Simulation summary

Na3NbSe4 in I-43m, (001) slab, 7.4 Å thick layer
functional: TASK
calculated band-gap energy: 2.69 eV

FeSi2 in P4_2/mnm
functional: AM05
calculated band-gap energy: 0.28 eV
measured: FeSi2 (orthorhombic β, Cmce): band gap = 0.85 eV (298 K, direct)

La3YBi2Sb2 in Cmmm
functional: sX-LDA
calculated band-gap energy: 0.00 eV

In2Ga2BAs5 in R3m
functional: r2SCAN+D3(BJ)
calculated band-gap energy: 0.00 eV

YP5 in P2_1/m, (001) slab, 5.2 Å thick layer
functional: HSE06 hybrid DFT
calculated band-gap energy: 0.00 eV

Cs2BeO2 in C2/m
functional: HSE06 hybrid DFT
calculated band-gap energy: 3.75 eV

CaY2Te3 in P-3m1
functional: DFT (PBEsol)
calculated band-gap energy: 0.00 eV

Sc2NiIn in P4/mmm, (110) slab, 4.5 Å thick layer
functional: HSE06 hybrid DFT
calculated band-gap energy: 0.00 eV

PdAu3Al in C2/m
functional: HSE06 hybrid DFT
calculated band-gap energy: 0.00 eV

YNbSi in I4/mmm, (100) slab, 7.9 Å thick layer
functional: HSE06 hybrid DFT
calculated band-gap energy: 0.00 eV

HfAs in Cmcm, (001) slab, 17.5 Å thick layer
functional: DFT (PBEsol)
calculated band-gap energy: 0.00 eV

Au4Cu2Zn3, (001) film, about 12 Å thick (on the ordered crystal's own axes), with Cd for the outermost Au
functional: HSE06 hybrid DFT
calculated band-gap energy: 0.00 eV